distorted-rutile niobium(IV) oxide (I41/a, no. 88), silicon substituting for oxygen, on the 16f site with 3 Nb neighbours at a mean 2.04 Å; HSE06 (remark: this charge state isn't settled); distance from the Si atom to its nearest neighbour, O (charge +6): 1.67 Å; displacement of the Si atom from the lattice site (charge +6): 1.73 Å; distance from the Si atom to its nearest neighbour, O (charge +4): 1.67 Å; displacement of the Si atom from the lattice site (charge +4): 1.65 Å; distance from the Si atom to its nearest neighbour, O (charge +1): 1.73 Å; displacement of the Si atom from the lattice site (charge +1): 1.51 Å
baddeleyite (zirconium oxide), nitrogen substituting for oxygen complexed with fluorine in an interstitial position, charge -1, spin 1/2, on the O site with 3 Zr at a mean 2.09 Å, about C1 symmetry, nucleus: Zr with 6 O at 2.07 to 2.35 Å, 1 N at 2.13 Å and 1 F at 2.54 Å, 2.13 Å from the atom with the most spin; DD-PBE0 on HSE06 geometries (remark: this charge is never the stable one; the isotropic part lacks core polarization); axial ⁹¹Zr hyperfine coupling b (A∥ = a + 2b): -2.03 MHz
cubic carborundum (F-43m, no. 216), substitutional Nb on the Si site at the C-core 90° Shockley partial, Burgers vector 1/6⟨112⟩, line along ⟨110⟩, glide plane (111), core structure: glide set, with the double-period reconstruction, one defect per 12.3 Å of line; HSE06 on r²SCAN geometries (remark: the same calculation in r2SCAN missed its lab check in Si); binding energy to the dislocation (positive if they attract, Fermi level 0.55 eV above the valence band): 0.97 eV; binding energy to the dislocation (positive if they attract, Fermi level 2.23 eV above the valence band): 2.50 eV
an adlayer of OH on Al/Cu-terminated θ-CuAl2(101), 1.41 nm² cell; rev-vdW-DF2 (remark: not checked against measurements; the surface itself rearranges; at best metastable in rev-vdW-DF2; lies above a mixture of thinner and denser layers in rev-vdW-DF2; may be far too high, as forms that rebuild the surface were set aside); mean formation energy per adsorbate (10.7 per nm², against H2O(g) and H2(g)): -1.26 eV; mean formation energy per adsorbate (11.4 per nm², against H2O(g) and H2(g)): -1.24 eV
2H-molybdenum(IV) sulfide, carbon substituting for sulfur complexed with rhenium substituting for molybdenum, 2H polytype, at the measured lattice, charge +1, Cs symmetry; RPBE; bond length C-Re (at the defect): 2.011 Å
Ir(111)-(2×2) with 0.25 ML of O in fcc sites, Co atom (in C3CoNO4; bonded to N, 2 C and O, and to Ir of the surface) of reacted Co(CO)3(NO) (split into C2CoNO3 (on Ir) and CO (on Ir and O)), coverage 0.98 per nm²; PBEsol ΔSCF on r²SCAN+rVV10 geometries (remark: its lab check passed, but had no case like this; its calibration, in a metal, may not carry over; other products may be lower; less sure for a transition metal in a compound); core-level Co 2p3/2 binding energy (from the Fermi level, calibrated to one measured line): 778.96 eV
Ga-O bond-breaking reaction in aqueous etching of Ga silicate by the F⁻ ion (cluster model Ga(OH)2(H2O)-OSi(OH)3), 3 further explicit waters, etchant at 1 mol/L, a path on which the metal first binds the new group; LC-ωPBE-D3(BJ)/SMD//B3LYP-D4 (remark: this method missed its lab check; includes the metal's uptake of water; the metal may hold too few waters; forms with a further bridge, which can be much lower, were left out); Gibbs energy of the reactant complex relative to the separated reactants (25 °C): -12.3 kJ/mol; Gibbs energy of the intermediate relative to the separated reactants (with the bond whole and a new group other than water on the metal, 25 °C): -24.3 kJ/mol; Gibbs energy of the second transition state relative to the separated reactants (Ga-O breaks and 2 H transfers, 25 °C): 27.9 kJ/mol
hydroxylated alpha-Al2O3 (0001) carrying 15.3 × 10¹⁴ bridging OH/cm², band of the O-H stretch of weakly hydrogen-bonded OH bonded to two Al (3 modes per cell) at the reacting site after the step O-H* + HfI4 → O-HfI3* + HI, 1.4 nm² cell; r²SCAN+rVV10 (remark: such values missed their lab check in r2SCAN+rVV10; the product may have lower forms); harmonic wavenumber (intensity-weighted mean): 3747 cm-1; harmonic wavenumber with D in place of H: 2730 cm-1
bilayer of BiTeCl (Te-Bi-Cl from the bottom) on BiTeCl (Cl-Bi-Te from the bottom) in AcB AcB stacking, sites lettered from the bottom, anions in capitals; r²SCAN+rVV10 (remark: not checked against measurements); calculated band gap: 1.56 eV
reaction Ni(CH2CHCH2)(Cp)* → Ni(CH2CHCH2)* + (Cp)* on Al/Ni-terminated NiAl(110) precovered with 12.8 Al per nm², 0.94 nm² cell; RPBE//rev-vdW-DF2 (remark: this method puts whole depositions too far uphill; the surface itself rearranges); reaction energy (each species adsorbed separately): -1.66 eV
gaseous WCl5(C2H4), name: pentachloro(ethylene)tungsten; binary-encounter-Bethe (BEB) theory on G0W0 levels//ωB97X-D3(BJ) (remark: not checked against measurements); total electron-impact ionization cross section at 10 eV: 0.107 Å²; total electron-impact ionization cross section at 12 eV: 0.870 Å²; total electron-impact ionization cross section at 15 eV: 4.35 Å²; total electron-impact ionization cross section at 20 eV: 11.2 Å²; total electron-impact ionization cross section at 30 eV: 20.2 Å²; total electron-impact ionization cross section at 50 eV: 27.0 Å²
polar orthorhombic ZrO2 (space group Pca2_1) with 3.12% of the cations replaced by Ba and 3.12% by W, stress-free, one quasi-random Zr30BaWO64 cell, uniform polarization reversal through the tetragonal structure; PBEsol (remark: not checked against measurements); switching barrier: 31.0 meV per formula unit; energy of the reversed state relative to the start, with the dopants left in place: -10.3 meV per formula unit; spontaneous polarization (half the charge switched along c): 52.6 μC/cm²
wurtzite GaN with Mg on 8.33% of the cation sites and Hf on 8.33% of the cation sites, (0001) film at +2% biaxial strain, one quasi-random Ga40Mg4Hf4N48 cell, lowest unconstrained path found for polarization reversal in 48 formula units; PBEsol (remark: not checked against measurements); switching barrier: 87.6 meV per formula unit
O interstitial near SiO2 on polar-face 4H-SiC, 0.3 Å into the 4H-SiC from interface 1, the Si face, (0001), of 4H-SiC against SiO2, bonded to 1 C + 1 Si at charge 0, bonded to 2 Si at charge -2; HSE06 (remark: one site in one model; the defect moves or rebonds away from this site; its depth differs with its charge; this method missed its lab check); transition level above valence band of 4H-SiC (0/-2): 2.39 eV; transition level below conduction band of 4H-SiC (0/-2): 0.75 eV; transition level above valence band of amorphous SiO2 (0/-2): 4.57 eV; transition level below conduction band of amorphous SiO2 (0/-2): 2.90 eV
LiF(100), reaction Li(PEt3)* + F* → Li vacancy + LiF(PEt3)(g) at a top Li atom (originally bonded to 5 F), 1.18 nm² cell; HSE06-D3(BJ)//r²SCAN+rVV10 (remark: not checked against measurements); desorption energy of the etch product: 4.26 eV
amorphous Ga-Zn oxide (Ga:Zn = 5:1), O atom (bonded to 3 Ga; 3.49 Å from the defect) at an O vacancy with two H 2.7 and 4.2 Å away (charge +2; as one H on metal and a hydroxyl; the missing O was bonded to 3 Ga; the metals nearest to the vacant site are Ga at 2.0 Å, Ga at 2.1 Å, Ga at 2.4 Å, Ga at 2.8 Å and Ga at 3.4 Å); LAK on r²SCAN geometries (remark: such values missed their lab check; a learned potential made the glass); quadrupole coupling C_Q of ¹⁷O: 5.09 MHz